* W2Ga2Al7 (C2/m), (010) surface, 8.1 Å film: r2SCAN surface formation energy 1.4 J m⁻²
* HgSbTeI (Cm), (010) surface, 6.4 Å film: LDA (remark: doubtful: it includes the strain energy of another functional's geometry) surface formation energy 0.5 J m⁻²
* Ta4CS5 (C2/m), (100) surface, 14.6 Å film: PBEsol surface formation energy 0.4 J m⁻²
* PtNi5Al6(010) slab (Cmmm), 12.3 Å thick: r2SCAN surface formation energy 1.8 J m⁻²
* PtCu5 (P2/m), (001) surface, 18.7 Å film: PBEsol surface formation energy 1.8 J m⁻²
* ZrMo2SiC4(11-20) slab (P3m1), 5.1 Å thick: r2SCAN surface formation energy 2.1 J m⁻²
* NaGaO2(110) slab (I-42d), 7.3 Å thick: MS1 (remark: doubtful: it includes the strain energy of another functional's geometry) surface formation energy 1.1 J m⁻²
* Ba2Bi2O2Te3(010) slab (C2/m), 6.5 Å thick: SevenNet-0 (machine-learned potential) surface formation energy 0.4 J m⁻²
* Ba4In2O(001) slab (I41/amd), 7.6 Å thick: SevenNet-0 (machine-learned potential) surface formation energy 0.2 J m⁻²
* YWN3 (C2/c), (001) surface, 8.7 Å film: PET-MAD-S 1.6 (machine-learned potential) surface formation energy 1.8 J m⁻²
* IrIn3 (Pnma), (100) surface, 7.5 Å film: HSEsol (remark: doubtful: it includes the strain energy of another functional's geometry) surface formation energy 1.3 J m⁻²
* CaAg2Ge2 (I4/mmm), (100) surface, 4.3 Å film: PET-OMAD-S (machine-learned potential) surface formation energy 0.9 J m⁻²